Simulation summary

| Formula | Space group | Functional | Result |
|---|---|---|---|
| LaAgTe2 | P2_1/c | r2SCAN+rVV10 | Ag phonon band center 84 1/cm; La phonon band center 94 1/cm; Te phonon band center 102 1/cm |
| KFe(HPO3)2 | P6_3mc | r2SCAN+U | K phonon band center 107 1/cm; Fe phonon band center 248 1/cm; H phonon band center 1486 1/cm; P phonon band center 586 1/cm; O phonon band center 475 1/cm |
| AgAl5S8 | F-43m | DFT (r2SCAN) | Ag phonon band center 104 1/cm; Al phonon band center 282 1/cm; S phonon band center 272 1/cm |
| ordered AgIn0.5Ga0.5Te2 | I-4 | r2SCAN+rVV10 | Ag phonon band center 79 1/cm; In phonon band center 115 1/cm; Ga phonon band center 160 1/cm; Te phonon band center 111 1/cm |
| CdBeTe2 | I-42d | r2SCAN+rVV10 | Cd phonon band center 99 1/cm; Be phonon band center 415 1/cm; Te phonon band center 114 1/cm |
| LiVO2(TeO3) | P2_12_12_1 | DFT (r2SCAN) | Li phonon band center 330 1/cm; V phonon band center 388 1/cm; Te phonon band center 181 1/cm; O phonon band center 430 1/cm |
| Rb2PbCl6 | Fm-3m | r2SCAN+rVV10 | Rb phonon band center 56 1/cm; Pb phonon band center 106 1/cm; Cl phonon band center 150 1/cm |
| ordered Hg0.5Zn0.5Te | P-4m2 | r2SCAN+rVV10 | Hg phonon band center 62 1/cm; Zn phonon band center 133 1/cm; Te phonon band center 113 1/cm |
| zinc orthostannate | Cmmm | DFT (r2SCAN) | Zn phonon band center 185 1/cm; Sn phonon band center 205 1/cm; O phonon band center 452 1/cm |
| LiTbO2 | Pnma | DFT (r2SCAN) | Li phonon band center 415 1/cm; Tb phonon band center 142 1/cm; O phonon band center 391 1/cm |
| Ag3BiTe3 | R-3 | r2SCAN+rVV10 | Ag phonon band center 73 1/cm; Bi phonon band center 64 1/cm; Te phonon band center 95 1/cm |
| SrGaO(BO3) | Pccn | DFT (r2SCAN) | Sr phonon band center 138 1/cm; Ga phonon band center 256 1/cm; B phonon band center 894 1/cm; O phonon band center 481 1/cm |